First-principles data

We ran r2SCAN+rVV10 on the band of the rock of CH3 bonded to C (mixed with the C-C stretch of CH3 bonded to C; rock of CH3 bonded to N; the 4th highest in wavenumber of 4 such; 2 modes per cell) at the reacting site after the step Hf(NEtMe)4 → Hf(NEtMe)3* + NEtMe* on p(2×2) asymmetric-dimer phase of bare Si(100) (A_cell = 1.2 nm²) (remark: the product may have lower forms) and found that its intensity-weighted average harmonic wavenumber is 901 1/cm and its harmonic freq. (deuterated, H → D) is 746 1/cm.
When Si on C's site next to interstitial C in 4H-SiC (P63mc) (4H polytype, charge 0, C1 symmetry, local vibrational mode: the highest of 3, mainly a stretch of C-C) is calculated with DFT-r2SCAN, the ω_harm is 1265 1/cm, the harmonic vibrational wavenumber after ¹²C → ¹³C isotopic substitution of the defect's C is 1235 1/cm and the harmonic vibrational frequency with carbon-13 substituted for carbon-12 at a neighboring site 1.48 Å from the defect's carbon atom is 1250 1/cm.
We ran DFT-r2SCAN on In on Ga's site next to interstitial H in wurtzite GaN (P63mc) (charge +1, Cs symmetry, local vibrational mode: the 3rd highest of 6, a bend or wag of H across its bond to N) and found that its ω_harm is 892 1/cm.
When beryllium on the aluminum site in zinc blende AlAs (charge -1, Td symmetry, local vibrational mode: the only one, 3-fold degenerate) is calculated with DFT-r2SCAN, the ω_harm is 453 1/cm and the harmonic vibrational frequency (64-site supercell, single k-point) is 457 1/cm.
When the band of the C-H stretch of CH2 bonded to C and N (the higher in wavenumber of 2 such; one mode per cell) at the reacting site after the step O-H* + Hf(NEtMe)4 → O-Hf(NEtMe)3* + HNEtMe on (2×1)-reconstructed Ge(100) surface with each dimer capped by one OH and one H and all OH on the same side of the row (A_cell = 1.3 nm²) is calculated with r2SCAN+rVV10 (remark: the product may have lower forms), the harmonic vibrational wavenumber ν̃ is 3016 1/cm, the 0→1 transition wavenumber (Morse oscillator estimate) is 2879 1/cm and the harmonic freq. (deuterated, H → D) is 2231 1/cm.
We ran HSE06 at r2SCAN's lattice on a vacancy of Se next to interstitial H in zinc-blende ZnSe (F-43m) (charge +1, C2v symmetry, local vibrational mode: the highest of 3, an asymmetric Zn-H-Zn stretch) (remark: rough, as the stretch pulls hard on its neighbours) and found that its harmonic vibrational frequency (64-site supercell, single k-point) is 1165 1/cm.
When gaseous CoOI2⁻ (quintet, anion of: diiodooxocobalt) is calculated with ωB97X-D3(BJ), the vibrational wavenumber in the harmonic approximation (mode 1 out of 6, lowest first) is 51 1/cm, the vibrational wavenumber in the harmonic approximation (mode 2 out of 6, lowest first) is 112 1/cm, the vibrational wavenumber in the harmonic approximation (mode 3 out of 6, lowest first) is 130 1/cm, the vibrational wavenumber in the harmonic approximation (mode 4 out of 6, lowest first) is 180 1/cm, the vibrational wavenumber in the harmonic approximation (mode 5 out of 6, lowest first) is 249 1/cm and the vibrational wavenumber in the harmonic approximation (mode 6 out of 6, lowest first) is 892 1/cm.
We ran PBEsol at r2SCAN's lattice on Al on In's site next to interstitial H in bixbyite In2O3 (Ia-3) (charge +1, C1 symmetry, local vibrational mode: the 2nd highest of 4, a bend or wag of H across its bond to O) and found that its ω_harm is 967 1/cm.
We ran RPBE at r2SCAN's lattice on a vacancy–hydrogen defect pair (Va_As–H_i) in CuAu-type InGaAs2 (In and Ga in alternate (001) planes (the real alloy is mostly random), charge 0, Cs symmetry, local vibrational mode: the 3rd highest of 3, a bend or wag of H across its bond to Ga) (remark: the structure may be metastable in r2SCAN) and found that its harmonic vibrational frequency (64-site supercell, single k-point) is 491 1/cm.
When the band of the C-H stretch of CH bonded to two C (the lower in wavenumber of 2 such; 2 modes per cell) at the reacting site after the step O-H* + Hf(MeCp)2Me(OMe) → O-Hf(MeCp)2(OMe)* + CH4 on hydroxylated α-Al2O3(0001) slab bearing 15.3 bridging OH per square nanometer of surface (A_cell = 1.4 nm²) is calculated with DFT-PBEsol (remark: such values missed their lab check in r2SCAN+rVV10; the product may have lower forms), the intensity-weighted average harmonic wavenumber is 3103 1/cm.
When a magnesium–hydrogen defect pair (Mg_Hf–H_i) in m-HfO2 (charge -1, C1 symmetry, local vibrational mode: the highest of 3, mainly a stretch of O-H) is calculated with HSE06 at r2SCAN's lattice (remark: rough, as the stretch pulls hard on its neighbours), the ω_harm is 3298 1/cm.
When a hydrogen–oxygen defect pair (H_i–O_i) in InGaZnO4 (P2/m, No. 10) (Ga and Zn ordered in rows, charge +1, C1 symmetry, local vibrational mode: the highest of 4, mainly a stretch of O-H) is calculated with HSE06 at r2SCAN's lattice (remark: rough, as the stretch pulls hard on its neighbours), the ω_harm is 3391 1/cm.
We ran RPBE at r2SCAN's lattice on a vacancy–hydrogen defect pair (Va_O–H_i) in HfSiO4 (I41/amd, No. 141) (charge +1, Cs symmetry, local vibrational mode: the highest of 2, mainly a stretch of Si-H) (remark: the H fills the vacancy; rough, as the stretch pulls hard on its neighbours) and found that its ω_harm is 2053 1/cm.
When gaseous SnHF (name: fluorohydridotin) is calculated with ωB97X-D3(BJ), the vibrational wavenumber in the harmonic approximation (mode 1 out of 3, lowest first) is 588 1/cm, the vibrational wavenumber in the harmonic approximation (mode 2 out of 3, lowest first) is 632 1/cm and the vibrational wavenumber in the harmonic approximation (mode 3 out of 3, lowest first) is 1753 1/cm.
When the band of the in-plane vibration of H bonded to three Ru (the higher in wavenumber of 2 such; one mode per cell) at the reacting site before the step OMe* + H* → MeOH (earlier: MeOH dissociates at a bond to H) on bare Ru(0001) (1.0 nm² cell) is calculated with rev-vdW-DF2 (remark: such values missed their lab check in r2SCAN+rVV10), the harmonic vibrational wavenumber ν̃ is 784 1/cm.
When a carbon–hydrogen defect pair (C_O–H_i) in alpha-quartz SiO2 (P3221, No. 154) (charge 0, C1 symmetry, local vibrational mode: the highest of 2, mainly a stretch of C-H) is calculated with DFT-r2SCAN, the ω_harm is 3182 1/cm, the harmonic LVM frequency ω after D-for-H substitution at the defect is 2334 1/cm and the harmonic vibrational wavenumber after ¹²C → ¹³C isotopic substitution of the defect's C is 3173 1/cm.